At the r2SCAN+rVV10 level, AuPdSc<sub>2</sub> [#123] shows a near-Fermi-level density of states (DOS, window half-width ≈ 0.2 eV) of 0.685 states/eV per atom and a mean Fermi speed of 5.664 10⁵ m/s.
At the vdW-DF2 level, WTi<sub>2</sub> [#139] shows a near-Fermi-level density of states (DOS, window half-width ≈ 0.2 eV) of 1.886 states/eV per atom and a mean Fermi speed of 2.505 10⁵ m/s.
At the AM05 level, CsCl-type ruthenium monosilicide shows a near-Fermi-level density of states (DOS, window half-width ≈ 0.2 eV) of 0.111 states/eV per atom.
According to PBEsol, SnCoLa<sub>2</sub> [#160] (under biaxial strain of -1.6% in the (11-20) plane) has a near-Fermi-level density of states (DOS, window half-width ≈ 0.2 eV) of 0.881 states/eV per atom, a mean Fermi speed of 2.475 10⁵ m/s, an elastic strain energy of 3.010 meV per atom and a direction-averaged in-plane stress σ<sub>ip</sub> (positive for tension) of -1.286 GPa.
At the r²SCAN level, Ag<sub>2</sub>Pt<sub>3</sub> [#164] shows a near-Fermi-level density of states (DOS, window half-width ≈ 0.2 eV) of 0.728 states/eV per atom, a ħω_p (directional average) of 6.865 eV, an in-plane Drude plasma frequency of 7.829 eV, a c-axis Drude plasma frequency of 4.336 eV, a directionally averaged resistivity–mean free path product of 7.490 10⁻¹⁶ Ω m² and a basal-plane ρλ of 6.045 10⁻¹⁶ Ω m².
According to HSE12, NiCuY<sub>2</sub> [#123] has a near-Fermi-level density of states (DOS, window half-width ≈ 0.2 eV) of 0.594 states/eV per atom.
According to HSE12s, W2B [I4/mcm] has a near-Fermi-level density of states (DOS, window half-width ≈ 0.2 eV) of 0.438 states/eV per atom.
According to LDA, SnLa<sub>2</sub>Te [#166] has a near-Fermi-level density of states (DOS, window half-width ≈ 0.2 eV) of 0.346 states/eV per atom and a mean Fermi speed of 3.486 10⁵ m/s.
At the PBEsol level, GaRh<sub>2</sub>Ta [#139] shows a near-Fermi-level density of states (DOS, window half-width ≈ 0.2 eV) of 0.380 states/eV per atom, a mean Fermi speed of 3.425 10⁵ m/s, a VRH shear modulus G of 80.75 GPa, a Young's modulus E in the Hill approximation of 218.3 GPa, a C<sub>11</sub> of 297.2 GPa and a C<sub>12</sub> of 228.8 GPa.
At the LDA level, AlZr<sub>2</sub>N<sub>3</sub> [#71] shows a near-Fermi-level density of states (DOS, window half-width ≈ 0.2 eV) of 0.250 states/eV per atom.
At the WC level, Cu2In [Cmcm] (at 8 GPa) shows a near-Fermi-level density of states (DOS, window half-width ≈ 0.2 eV) of 0.266 states/eV per atom.
At the optB86b-vdW level, PbAl<sub>2</sub>HgBr<sub>4</sub> [#12] (with the lattice vectors of HgTl<sub>2</sub>PbBr<sub>4</sub>) shows a near-Fermi-level density of states (DOS, window half-width ≈ 0.2 eV) of 0.110 states/eV per atom.
According to PBEsol, La2BiO2 [I4/mmm] (-1.6% biaxial strain in the (001) plane) has a near-Fermi-level density of states (DOS, window half-width ≈ 0.2 eV) of 0.150 states/eV per atom, an elastic strain energy of 5.075 meV per atom and a direction-averaged in-plane stress σ<sub>ip</sub> (positive for tension) of -2.284 GPa.
At the PBEsol level, Ta<sub>2</sub>CsNaS<sub>4</sub> [#164] shows a near-Fermi-level density of states (DOS, window half-width ≈ 0.2 eV) of 0.113 states/eV per atom, a VRH shear modulus G of 51.74 GPa, a Young's modulus E in the Hill approximation of 128.2 GPa, a C<sub>11</sub> of 165.2 GPa, a C<sub>12</sub> of 53.48 GPa and a C<sub>13</sub> of 36.52 GPa.
According to LDA, TiNbGe [P-62m] has a near-Fermi-level density of states (DOS, window half-width ≈ 0.2 eV) of 0.765 states/eV per atom.
According to r²SCAN, Zr<sub>2</sub>Nb<sub>2</sub>C<sub>3</sub> [#160] has a near-Fermi-level density of states (DOS, window half-width ≈ 0.2 eV) of 0.417 states/eV per atom.